Computed values

Si(001)-2×1 without spectator adsorbates, band of the Si-H stretch of SiH bonded to Ge and two Si (one mode per cell) at the reacting site before the step H* + Cl* → HCl(g) (at the two atoms of one dimer (Si-H and Ge-Cl)), 2.4 nm² cell by PBEsol (remark: not checked against measurements) => infrared intensity per cell for polarization perpendicular to the surface 7.8 km/mol